Calculated properties

| formula | space group | functional | remark | mixing enthalpy with respect to I41/a TiZrO4 and I41/a TiSnO4 [meV/atom] |
|---|---|---|---|---|
| Ti2ZrSnO8 | I-4 | WC | doubtful: the cell and its end members may not have kept one structure | 1.394 |